Computed values

r²SCAN predicts that RbKInF5 (space group Pmmm) (remark: without LO-TO splitting) has a top zone-centre optical mode of 561 1/cm.

GGA-PBEsol gives Sc4HfZrCo6 (space group I4/mmm) (remark: without LO-TO splitting) a top zone-centre optical mode of 297 1/cm.

PET-MAD-S 1.6+D3(BJ) (machine-learned potential) predicts that Cd2Zn3Se4Te (space group Imm2) (remark: without LO-TO splitting) has a top zone-centre optical mode of 224 1/cm.

r²SCAN predicts that antiperovskite Sr3PbO ((110) in-plane biaxial strain of +2%, no out-of-plane cell relaxation) (remark: without LO-TO splitting) has a top zone-centre optical mode of 233 1/cm.

GGA-PBEsol gives PbCdSe2 (space group Pmc2_1) (remark: without LO-TO splitting) a top zone-centre optical mode of 190 1/cm.

PET-MAD-S 1.6 (machine-learned potential) predicts that VSi2 (space group P6222) (on the lattice of HfSi2) (remark: without LO-TO splitting) has a top zone-centre optical mode of 278 1/cm.

r²SCAN predicts that Ca5Te3SSe (space group Cm) (same cell size and shape as Sr5Te3SSe) (remark: without LO-TO splitting) has a top zone-centre optical mode of 202 1/cm.

PET-OMat-S (machine-learned potential) gives Hf2TaNbC4 (space group P2/m) (remark: without LO-TO splitting) a top zone-centre optical mode of 691 1/cm.

WC predicts that RbCsMgBrCl3 (space group I4mm) (remark: without LO-TO splitting) has a top zone-centre optical mode of 274 1/cm.

GFN1-xTB (tight binding) gives SnSi5C4Ge2 (space group P3m1) (remark: without LO-TO splitting) a top zone-centre optical mode of 800 1/cm.

GGA-PBEsol gives Na4Au2PBi (space group Amm2) (remark: without LO-TO splitting) a top zone-centre optical mode of 315 1/cm.

GGA-PBEsol gives ScInS2 (space group P6_3/mmc) (remark: without LO-TO splitting) a top zone-centre optical mode of 361 1/cm.

MACE-MPA-0 (machine-learned potential) predicts that Sr2PdH4 (space group I4/mmm) (remark: without LO-TO splitting) has a top zone-centre optical mode of 1783 1/cm.

GGA-PBEsol predicts that Cu2Si (space group Fm-3m) (remark: without LO-TO splitting) has a top zone-centre optical mode of 338 1/cm.

r²SCAN predicts that Ca2SrZr2O7 (space group I4/mmm) (remark: without LO-TO splitting) has a top zone-centre optical mode of 749 1/cm.

GGA-PBEsol predicts that MoNi3Zn2 (space group P4/mmm) (remark: without LO-TO splitting) has a top zone-centre optical mode of 266 1/cm.

r²SCAN predicts that ZrNi2Si2 (space group I4/mmm) (on the lattice of TaNi2Si2) (remark: without LO-TO splitting) has a top zone-centre optical mode of 530 1/cm.

PET-OMAD-S (machine-learned potential) gives AgSc2AsSe2 (space group I-4m2) (remark: without LO-TO splitting) a top zone-centre optical mode of 275 1/cm.

GGA-PBEsol gives Co4Si (space group I4/m) (uniaxial strain ε = -0.5% along [001]) (remark: without LO-TO splitting) a top zone-centre optical mode of 333 1/cm.

r²SCAN gives Zr2InN (space group R-3m) (remark: without LO-TO splitting) a top zone-centre optical mode of 506 1/cm.

GGA-PBEsol gives HgZnSn2As4 (space group I-4) (same cell size and shape as HgZnSn2Sb4) (remark: without LO-TO splitting) a top zone-centre optical mode of 168 1/cm.

r²SCAN predicts that hcp Cd (uniaxial strain ε = -0.75% along [11-20]) (remark: without LO-TO splitting) has a top zone-centre optical mode of 87 1/cm.

r²SCAN predicts that Ba4MgAl (space group P4/mmm) (remark: without LO-TO splitting) has a top zone-centre optical mode of 164 1/cm.

HSE predicts that SrSnO3 (space group Cmcm) (remark: without LO-TO splitting) has a top zone-centre optical mode of 689 1/cm.